Relaxed structures from a DFT study of the aqueous oxidation of the Ge-H bond of GeH3-H by ClO⁻; 3 further explicit waters, one-step oxidation

They can include metastable forms and fragments. Learned potentials proposed many of the starting structures.

The reactants' complex (1 Cl, 1 Ge, 10 H and 4 O atoms, charge -1, singlet), relaxed in B3LYP-D4 in a continuum of water:
16
pbc="F F F"
Ge -1.899 -0.976 0.55
H -1.217 -1.746 -0.594
O 1.477 0.744 -0.431
Cl 2.944 1.495 -0.853
O 0.148 0.16 -2.66
O 0.054 2.438 1.046
O 2.016 -1.454 0.966
H -0.969 -0.943 1.775
H -2.201 0.462 0.094
H -3.215 -1.68 0.926
H -0.541 -0.452 -2.364
H 0.653 0.381 -1.824
H 0.594 1.803 0.491
H -0.837 2.06 1.037
H 1.818 -0.624 0.441
H 1.175 -1.666 1.398

The products' complex (1 Cl, 1 Ge, 10 H and 4 O atoms, charge -1, singlet), relaxed in B3LYP-D4 in a continuum of water:
16
pbc="F F F"
Ge 1.674 -0.332 -1.932
H -1.197 2.329 -0.388
O -1.084 1.494 0.089
Cl 0.502 -1.971 1.714
O -0.844 0.735 2.813
O 1.325 0.312 -0.258
O -2.038 -1.189 -0.101
H 0.433 -1.095 -2.423
H 1.944 0.935 -2.752
H 2.905 -1.249 -1.839
H -0.423 -0.12 2.578
H -1.004 1.149 1.939
H 1.137 -0.424 0.376
H -0.167 1.175 -0.121
H -1.869 -0.226 -0.141
H -1.294 -1.522 0.445
